Computed values

## Sr4Ir2In3 (space group C2/m)
r2SCAN results
5d orbital population per Ir atom (occupied states): 8.4
mean energy of the filled iridium 5d states measured from the Fermi level: -2.03 eV
5s orbital population per In atom (occupied states): 1.5
mean energy of the filled indium 5s states measured from the Fermi level: -5.52 eV
5p orbital population per In atom (occupied states): 2.5
mean energy of the filled indium 5p states measured from the Fermi level: -2.17 eV

## Hf4V2In5 (space group P2/m)
r2SCAN results
5d orbital population per Hf atom (occupied states): 3.1
mean energy of the filled hafnium 5d states measured from the Fermi level: -1.94 eV
3d orbital population per V atom (occupied states): 3.8
mean energy of the filled vanadium 3d states measured from the Fermi level: -1.68 eV
5s orbital population per In atom (occupied states): 1.1
mean energy of the filled indium 5s states measured from the Fermi level: -5.94 eV